First-principles data

We ran DFT-r2SCAN on CuV2Te4 (Pm) and found that its magnetisation is 0.24 T and its spin polarisation at Fermi level is 41 %.
When Zr2Ag (I4/mmm) is calculated with DFT-r2SCAN, the unscreened plasma energy of free electrons is 3.86 eV, the least unscreened plasma energy over polarisations is 3.74 eV, the lowest plasmon is 12.97 eV, the plasmonic quality −ε1/ε2 at 633 nm is 0.00, the sunlight absorbed by an opaque piece is 41 % and the daylight through a 10 nm film is 18 %.
When the 155Gd Mössbauer spectrum of NaGd(SO4)2·H2O (P3221) is calculated with DFT-r2SCAN, the isomer shift against a source in SmPd3 (Gd) is 0.64 mm/s, the quadrupole coupling (Gd) is 2.29 mm/s, the field gradient Vzz (Gd) is 5.20 ×10²¹ V/m² and the field gradient's asymmetry (Gd) is 0.77.
When CaAl2Si2-type BaCd2As2 is calculated with r²SCAN+rVV10, the bulk modulus is 53 GPa.
We ran DFT-r2SCAN on CaIn2N2 (R-3m) and found that its absorption of a small sphere in water (400 to 700 nm) is 12 μm²/μm³ and its absorption of a small sphere in water (700 to 1350 nm) is 2.8 μm²/μm³.
When Ta3VW6 (P2_1/m) is calculated with DFT-r2SCAN, the electrons per atom (filled shells, Ta 5d) is 4.0, the band centre from the Fermi level (filled shells, Ta 5d) is -2.27 eV, the electrons per atom (filled shells, V 3d) is 3.9, the band centre from the Fermi level (filled shells, V 3d) is -1.51 eV, the electrons per atom (filled shells, W 5d) is 5.0 and the band centre from the Fermi level (filled shells, W 5d) is -2.29 eV.
We ran r²SCAN+rVV10 on Rb4Tl3AgBr8 (R-3m) and found that its computed band gap with spin-orbit coupling is 3.38 eV.
We ran DFT-HSE06 on C3H5CuN4S (P2_1/c) and found that its computed band gap is 3.79 eV.
We ran DFT-r2SCAN on Ca2MgNi4Sb3 (P-4m2) and found that its permittivity at 633 nm (ε1) is -3.6 and its permittivity at 633 nm (ε2) is 10.
When In2V2O7 (Cm) is calculated with DFT-HSE06, the computed band gap is 2.30 eV.
We ran DFT-r2SCAN on Nb2O5 (P1) and found that its electron density of states mass is 0.82 m_e, its effective density of conduction states at 300 K is 1.9e+19 per cm³, its distance to the next conduction band is 0.13 eV, its hole mass is 9.9 m_e, its hole density of states mass is 7.8 m_e and its effective density of valence states at 300 K is 5.5e+20 per cm³.
We ran DFT-HSE06 on Na3U2NpS6 (C2/m) and found that its computed least direct gap is 0.53 eV.
We ran DFT-r2SCAN on MnRhP2 (Pmc2_1) and found that its magnetic moment is 0.00 μB per atom.
We ran DFT-HSE06 on Zn4MnO5 (P3m1) and found that its computed least direct gap is 1.52 eV.
When Mg2In3Sn2 (P-1) is calculated with DFT-r2SCAN, the permittivity at 633 nm (ε1) is -39 and the permittivity at 633 nm (ε2) is 25.
When Ti2IrPdGa2 (P-6m2) is calculated with DFT-r2SCAN, the plasma frequency is 3.36 eV, the rms Fermi velocity is 3.00 ×10⁵ m/s, the resistivity times mean free path is 15.1 ×10⁻¹⁶ Ω m², the lowest plasma frequency is 3.09 eV, the highest plasma frequency is 3.84 eV and the resistivity times mean free path along best axis is 11.3 ×10⁻¹⁶ Ω m².